* rutile titanium(IV) oxide, H_{i}-Ga_{Ti} pair, charge 0, C1 symmetry, local vibrational mode: the highest of 2, mainly a stretch of O-H: RPBE at r2SCAN's lattice (remark: the perfect host has unstable modes in r2SCAN) harmonic vibrational frequency 3456 1/cm
* amorphous SiO2 with a surface OH density of 4.1 nm⁻², band of the bend of OH bonded to Si (the higher in wavenumber of 2 such; one mode per cell) at the reacting site after the step O-H* + O-Hf(OH)3* → (O)2Hf(OH)2* + H2O (earlier: HfCl4 binds at O-H and loses Cl as HCl, then H2O replaces the grafted group's Cl with OH, releasing HCl (three times)), 1.5 nm² cell: r2SCAN+rVV10 (remark: such values missed their lab check in r2SCAN+rVV10; one small patch, and a learned potential made the glass; the product may have lower forms) harmonic frequency 1130 1/cm, harmonic wavenumber after deuteration (H → D) 828 1/cm
* clean adatom-bearing Si(111)-2×2, band of the Si-Ge stretch of GeH3 bonded to Si (mixed with the motion of the slab's own bonds; 2 modes per cell) at the reacting site after the step Ge2H6(g) → GeH3* + GeH3* (at an adatom and the nearest rest atom (bare Si and bare Si)), 1.5 nm² cell: DFT-PBEsol (remark: the product may have lower forms; less sure, as it couples to atoms that were held) intensity-weighted centroid of the harmonic frequencies 427 1/cm
* pristine W(110) slab, band of the W-O stretch of O bonded to C and W (mixed with the symmetric W-C stretch of C bonded to Mo, O and three W; 2 modes per cell) at the reacting site after the step Mo(CO)6 → Mo(CO)5* + CO*, 1.1 nm² cell: r2SCAN+rVV10 (remark: such values missed their lab check in r2SCAN+rVV10; the product may have lower forms) intensity-weighted centroid of the harmonic frequencies 366 1/cm
* beta-gallium sesquioxide, Li_{i}-Be_{Ga} pair, charge 0, at a 4-fold site of Ga, Cs symmetry, local vibrational mode: the highest of 2: PBEsol at r2SCAN's lattice (remark: its lab check passed, but had no case like this) harmonic vibrational frequency 972 1/cm
* 4H-SiC (P63mc), Mg on Si's site next to interstitial C, 4H polytype, charge +1, Cs symmetry, local vibrational mode: the 3rd highest of 8, mostly of atoms other than the defect's C and Mg: DFT-r2SCAN (remark: may lie within the host's longitudinal optical band) harmonic vibrational frequency 983 1/cm
* La2O3(0001) (hexagonal, hydroxylated, 10.0 OH/nm²), band of the bend of OH bonded to two La (mixed with the bend of OH bonded to three La; the 2nd highest in wavenumber of 3 such; one mode per cell) at the reacting site before the step O-H* + HfCl4 → O-HfCl3* + HCl, 1.2 nm² cell: rev-vdW-DF2 (remark: such values missed their lab check in r2SCAN+rVV10; one of several forms of this termination) harmonic frequency 631 1/cm
* zinc-blende GaP (F-43m), Si on Ga's site next to Zn on Ga's site, charge 0, Cs symmetry, local vibrational mode: the 2nd highest of 3: HSE06 at r2SCAN's lattice harmonic frequency calculated in the 64-atom host supercell with one k-point 463 1/cm